We ran r2SCAN on Bi1 In2 Pd6 (space group No. 189) and found that its density of states at the Fermi energy is 0.36 per eV per atom. We ran r2SCAN on B4 Ru5 Sc2 (space group No. 55) and found that its density of states at the Fermi energy is 0.25 per eV per atom.